Simulation summary

AlB2-type WB<sub>2</sub> (space group P6/mmm) / GGA-PBEsol / mass per unit volume: 13.08 g/cm^3 / average nearest-neighbour interatomic distance: 1.962 Å / cell length a: 3.015 Å / unit cell dimension c: 3.312 Å / average distance from the W site to its 12 nearest neighbors: 2.403 Å; vs measured: a = 3.02, c = 3.05 Å (AlB2 type); WB2 (hexagonal): density = 12.75 g/cm³